Computed values

compound; case; functional; remark; result
an O vacancy near the interface of amorphous SiO2 on monolayer MoS2; 6.5 Å into the amorphous SiO2 from interface 2, at a site bonded to 2 Si, Fermi level at the VBM of monolayer MoS2, against O2 molecules; HSE06+D3(BJ); "one site in one model; includes a wider rearrangement of the stack; not checked against measurements"; E_form(q = +2) 6.74 eV
hydrogen interstitial close to the amorphous HfO2/amorphous In2O3 interface; 3.4 Å into the amorphous HfO2 from interface 1, bonded to 1 O at charge +1, bonded to 2 Hf at charge -1, Fermi level at the VBM of amorphous In2O3, against H2 molecules; HSE; "one site in one model; its depth differs with its charge; not checked against measurements"; E_form(q = +1) -3.41 eV
O interstitial in low-density amorphous InGaZnO4 (5.53 g/cm³); at a site where it rests at charge 0 as a peroxide ion, with O bonded to Zn at 2.06 Å, Ga at 2.28 Å, In at 2.38 Å, and O bonded to Zn at 2.01 Å, In at 2.19 Å, Fermi level at the conduction band minimum, against ½O2; HISS; "a learned potential made the glass; not checked against measurements, and a related check on crystals missed; a single hole may be bound too weakly; one site in one model"; E_form, charge state -1 -0.74 eV
O adatom on Si-terminated PtSi(011) (axes b < a < c) at an Si precoverage of 15.8 nm⁻²; 1.58 nm² cell; RPBE//rev-vdW-DF2; "the same calculation in rev-vdW-DF2 missed its lab check on clean surfaces; the search may have missed a lower arrangement of the layer"; reaction energy of formation from gaseous H2O and gaseous H2 -0.56 eV
N_O defect near the interface of SiO2 with the polar faces of GaN; 2.3 Å into the amorphous SiO2 from interface 1, the Ga face, (0001), of GaN against SiO2, at a site bonded to 2 Si, Fermi level at the VBM of GaN, against N2 molecules and O2 molecules; HISS; "one site in one model; not checked against measurements"; "E_form(q = +1) 4.64 eV; E_form(q = 0) 5.41 eV; E_form(q = -1) 8.12 eV"
CH3CH(CH3)N on Co/Si-terminated CoSi2(110); -; rev-vdW-DF2; this method missed its lab check; reaction energy to form it from the gases CH4, NH3 and H2 1.01 eV
an interstitial O2 molecule in amorphous In-Ga-Zn oxide (In:Ga:Zn = 2:1:2); mean over sites beside voids, Fermi level at the conduction band minimum, against O2 gas; HISS; "a learned potential made the glass; not checked against measurements, and a related check on crystals missed; without dispersion"; E_form, charge state -2 -0.71 eV
AlHF(ads) on Pt(111); -; r2SCAN+rVV10//rev-vdW-DF2; "the same calculation in rev-vdW-DF2 missed its lab check; some starts fell apart, so it may be short-lived"; ΔE_form with Al(s) and HF(g) as reference states -2.88 eV